{"compound": "Pb2TiSnO6", "space_group": "Amm2", "method": "DFT (PBE)", "energy of formation [eV/atom]": -1.8}
{"compound": "CoNiSi₂", "space_group": "P2₁", "method": "PET-OMat-S (machine-learned potential)", "volume [Å³/atom]": 11}
{"compound": "Ge3Si3N8", "space_group": "P-6", "system": "neutral N vacancy (next to 3 Ge), 28-atom cell", "method": "PBE+D3(BJ)", "net spin moment of the cell [μB]": 1, "largest spin moment on one atom [μB]": 0.176}
{"compound": "hexagonal perovskite RbNiCl₃", "method": "r2SCAN meta-GGA", "density [g/cm³]": 3.339, "mean distance to the nearest neighbour [Å]": 2.622, "lattice constant a [Å]": 6.985, "lattice constant c [Å]": 5.898, "mean distance from Rb to its 12 nearest neighbours [Å]": 3.567, "experimental value": "a = 6.95, c = 5.9 Å (298 K)"}